## the gas-phase dissociative ionization e⁻ + SiH(NHMe) → Si(NHMe) + H⁺ + 2 e⁻
PBE0-D3(BJ)//ωB97X-D3(BJ) results
remark: not checked against measurements
thermochemical threshold at 0 K: 16.69 eV

## bare m-HfO2(-111), band of the symmetric N-C stretch of CH3 bonded to N (mixed with the rock of CH3 bonded to N; one mode per cell) at the reacting site after the step SiMe3(NMe2) → SiMe3* + NMe2*, cell area 1.3 nm²
DFT-PBEsol results
remark: not checked against measurements; the product may have lower forms
out-of-plane IR intensity per cell: 16 km/mol

## In replacing one Rh atom at a depth of 0.8 Å in Si-terminated RhSi(011) (MnP structure), In relaxes to an off-site position, axes chosen so that b < a < c
r2SCAN+rVV10 on rescaled rev-vdW-DF2 geometries results
remark: the same calculation in rev-vdW-DF2 missed its lab check on pure metals; reference state: a whole plane shifted sideways, so it may depend on the slab's size
energy of the impurity at this site relative to the same kind of site 3.3 Å deep (negative means more stable here): -1.09 eV

## a single Ru adatom at an A step (with a square microfacet) of fcc Co(111)
RPBE results
step attachment energy at the ascending step edge, relative to the terrace (negative if bound to the step): -0.747 eV

## the intermediate in the aqueous cleavage of the Ge-O bond of Ge(GeH3)3-OH (a cluster model of germanium) by F⁻, 3 further explicit waters, etchant at 1 mol/L, associative path; at this point: adduct
B3LYP-D4/C-PCM results
distance between the central Ge and the leaving O: 1.977 angstrom
d(Ge–F) of the new bond: 2.256 angstrom
angle θ between the newly formed bond and the bond to the leaving group (LG): 177 degrees

## amorphous SiO2 of ordinary density, built by bond switching, reaction Si-O + HF → Si-F + H-O of one molecule with one Si-O bond, at one 1.62 Å bond picked as typical, with the attacked Si bonded to 4 O, and the leaving O to 2 Si at an angle of 157° to the bond
r2SCAN+rVV10 results
remark: this method missed its lab check on reaction energies; the glass is a bond-switching model
reaction Gibbs energy at 25 °C and 1 bar partial pressure of each gas: 0.61 eV
reaction Gibbs energy at 400 °C and 1 bar partial pressure of each gas: 1.18 eV
reaction Gibbs energy at 900 °C and 1 bar partial pressure of each gas: 1.90 eV

## NiAl (space group Pm-3m), [1-10]-oriented step edge on the (110) face, unreconstructed single-layer step, vicinal (5 5 -1) surface, terrace width 14.3 Å, second most stable edge termination in PBEsol at mid-range chemical potentials, lowest-coordinated atom Ni (CN 7), deficit of 0.5 Al atoms per period relative to bulk and terraces
DFT-PBEsol results
remark: such dipoles came out smaller than the few measured ones
step-edge dipole p_step per unit cell along the step (positive if the work function drops): 0.127 D

## gas-phase ion-pair formation e⁻ + Htfac → tfac⁺ (rearranged) + H⁻ + e⁻, parent molecule: trifluoroacetylacetone (enol), tfac: the neutral radical of the trifluoroacetylacetonato ligand
r2SCAN-D4//ωB97X-D3(BJ) results
remark: not checked against measurements
thermochemical threshold at 0 K: 12.26 eV

## protolytic elimination of CH4 from SiCl(CH3)3 + N2H4 to form SiCl(CH3)2(NHNH2) in the gas phase
ωB97M-V//ωB97X-D3(BJ) results
remark: this method missed its lab check on activation energies
activation enthalpy at 298 K relative to the separated reactants on the singlet surface: 213.0 kJ/mol

## gas-phase ion-pair formation e⁻ + MoCl5(NHMe) → MoCl5⁻ + NHMe⁺ (rearranged) + e⁻
r2SCAN-D4//ωB97X-D3(BJ) results
remark: not checked against measurements
thermochemical threshold at 0 K: 3.91 eV

## LuAu3Al7 (space group R-3c), r²SCAN geometry
LAK results
average Fermi velocity: 7.30 ×10⁵ m/s

## CH2CHCHCH2 on Ru(10-11), surface cell area 0.93 nm²
optB88-vdW//rev-vdW-DF2 results
adsorption energy per adsorbate averaged over the adlayer, 1.1 per square nanometre, negative if bound: -2.52 eV
adsorption energy per adsorbate averaged over the adlayer, 2.2 per square nanometre, negative if bound: -2.42 eV
adsorption energy per adsorbate averaged over the adlayer, 3.2 per square nanometre, negative if bound: -2.28 eV
adsorption energy per adsorbate averaged over the adlayer, 4.3 per square nanometre, negative if bound: -1.67 eV

## atomic Br adsorbed on Si-terminated C54-TiSi2(111)
r2SCAN+rVV10//rev-vdW-DF2 results
remark: the same calculation in rev-vdW-DF2 missed its lab check
surface binding energy of the adsorbate, E_b (negative if bound): -2.90 eV
E_form using HBr gas and H2 gas as references: -1.21 eV

## H⁻ production by DEA to gas-phase Si(O)H(OH) with SiO(OH) as the neutral fragment
B2GP-PLYP-D3(BJ)//ωB97X-D3(BJ) results
remark: not checked against measurements
thermochemical threshold at 0 K: 3.16 eV

## reaction YF2(g) + e⁻ → YF⁺(g) + F⁻(g) + e⁻
B2GP-PLYP-D3(BJ)//ωB97X-D3(BJ) results
remark: not checked against measurements
thermochemical threshold at 0 K: 9.49 eV

## Si–C bond-breaking reaction of SiF3-CH2SiH3 (a cluster modeling SiC or SiCO) with F⁻ in water, with 3 extra explicit water molecules and 1 M etchant, via an associative route
ωB97M-V/SMD//B3LYP-D4 results
remark: this method missed its lab check
contribution of the gas-phase electronic energy to Δ‡G at T = 25 °C: 129.0 kJ/mol
solvation part of ΔG_act (continuum model, T = 25 °C): -5.0 kJ/mol
zero-point energy contribution to the Gibbs free energy of activation at 25 °C: -7.7 kJ/mol
thermal correction to ΔH‡ at 25 °C (ZPE not included): -5.2 kJ/mol
−TΔS‡ at 25 °C: 11.6 kJ/mol

## C (space group Fd-3m), (111) ISF, in-plane biaxial strain of +2% (positive = tensile)
LDA on r2SCAN geometries results
remark: not checked against measurements
planar fault energy: 385 mJ/m²

## dissociative electron attachment to gas-phase GeF2(NH2)2 forming NH2⁻ and GeF2(NH2)
PBE0-D3(BJ)//ωB97X-D3(BJ) results
remark: not checked against measurements
thermochemical threshold at 0 K: 3.13 eV

## added In atom in a-Si4O5N2, q = +1, midgap Fermi level, mean over the most stable site in each supercell
HSE06 on r2SCAN geometries results
remark: not checked against measurements; a learned potential made the glass
insertion energy relative to an isolated In atom: -1.66 eV

## β-Si3N4(0001) (6.0 NH2/nm², 6.0 NH/nm²), N atom (in C6H16HfN2; bonded to 2 C and Hf; one of 2 alike) of the adsorbed product of the step N-H* + N-Hf(NEtMe)3* → (N)2Hf(NEtMe)2* + HNEtMe (earlier: Hf(NEtMe)4 binds at N-H and loses NEtMe as HNEtMe), at a coverage of 0.67/nm²
HSE06 ΔSCF on r2SCAN+rVV10 geometries results
remark: not checked against measurements; the product may have lower forms
N 1s binding energy shift vs. N bound to 2 C and Hf in gaseous TEMAH: -1.33 eV

## CHNCC adsorbed on Al/Co-terminated CoAl(110)
RPBE//rev-vdW-DF2 results
remark: the same calculation in rev-vdW-DF2 missed its lab check
formation energy w.r.t. CH4(g) + NH3(g) + H2(g): 6.26 eV

## SiH3SiH2SiH2 adsorbed on Ni/Si-terminated NiSi(111) precovered with 1.9 (Cp) per nm², 1.54 nm² cell
RPBE//rev-vdW-DF2 results
remark: the same calculation in rev-vdW-DF2 missed its lab check on clean surfaces
E_form using SiH4 gas and H2 gas as references: -0.11 eV

## S at the Σ11 (113)[1-10] symmetric tilt grain boundary in fcc Cu, substituting for Cu, 3.14 solute atoms per nm²
LAK + Landauer transport results
remark: the same calculation in r2SCAN missed its lab check on pure metals' clean boundaries; may not be converged
solute-induced increase in specific grain boundary resistance: 0.434 fΩ m²
Sharvin-corrected specific resistance: 0.501 fΩ m²
mean electron reflection probability: 36.1 %
area-normalized Landauer conductance: 0.7216 ×10¹⁵ S/m²

## thermal atomic layer deposition of Rh on Rh(211) using CpRh(CO)2 and H2, doses: 10 Pa for 2 s then 100 Pa for 10 s, with 5 s purges
a mean-field microkinetic model on optB88-vdW//rev-vdW-DF2 (worse than guessing on published processes) results
remark: this model missed its lab check; every site acts as a step edge in the model; the precursor already loosens a ligand as it lands; the model has no sink for the precursor's carbon, so any that stays limits growth; no sign that the precursor is stable
upper bound of the ALD temperature window, 50–400 °C scan: 400 °C